Simulation summary

compound	system	theory	remark	result
N-covered Si(100) at 10.2 N atoms/nm², starting from the clean p(2×2) buckled-dimer surface	1.18 nm² cell	HSE06//r2SCAN+rVV10	a rebuilt layer, which a real surface needn't reach; r2SCAN+rVV10 missed its lab check on level shifts	change in the vacuum level from the unmodified surface, with potentials aligned deep in the slab 0.14 eV
ZrO2:Sn (6.25 cat%) in the monoclinic P21/c phase	clamped to the polar phase's (111) plane at 0% biaxial strain, in its own lowest orientation, one quasi-random Zr30Sn2O64 cell	DFT (LDA)	not checked against measurements; the monoclinic phase is strongly distorted	average clamped static dielectric constant 25.0; clamped out-of-plane static permittivity, long axis ≈55° and twofold axis ≈55° from the film normal, normal within its acute angle 22.4; ε_∞ (mean) 5.26; smallest principal value of ε_r^S (static) 17.0; intermediate principal static dielectric constant at constant strain 23.6; highest principal static relative permittivity at constant strain 34.4
CuCl (110) surface	ligand transfer Cl* + Ga(CH3)3 → CH3* + GaCl(CH3)2, which hands CH3 to a top Cu atom (originally bonded to 3 Cl), 1.60 nm² cell	HSE06-D3(BJ)//r2SCAN+rVV10	not checked against measurements; other bonds change too; the product has a lower form; the whole slab distorted, so it may not be the real surface	overall reaction energy, separated reactants to separated products 1.31 eV; energy to desorb the gaseous product 1.46 eV
sinoite (disilicon dinitride oxide)	Mn(Si) center, charge +1, spin 1, about C1 symmetry, nucleus: N with 1 Mn at 1.76 Å and 2 Si at 1.76 Å, 1.76 Å from the atom with the most spin, the higher in isotropic coupling's size of 2 such	r2SCAN on HSE06 geometries	-	Voronoi spin population of the atom 0.042 electrons